First-principles data

1. rhombohedral KO₃Br in R3m, No. 160, biaxially strained by +1.2% in the (0001) plane: DFT (PBEsol) computed Eg 3.6 eV
2. tetragonal AgBaSF in P4/nmm, No. 129: PET-OMAD-S (machine-learned potential) K0 57 GPa
3. TiAlN2 in P4/nmm: DFT (PBEsol) V/N 9 Å3/atom
4. hcp Hf in P63/mmc, +6.75% shear strain between [1-100] and [11-20]: DFT (PBE) near-Fermi-level density of states (DOS, window half-width ≈ 0.2 eV) 0.896 states/eV per atom, orientationally averaged unscreened plasma frequency 4.150 eV, ρ × λ (directional average) 13.16 10⁻¹⁶ Ω m², total energy per atom referenced to zero strain 18.39 meV atom⁻¹, shear component of the stress tensor 3.679 GPa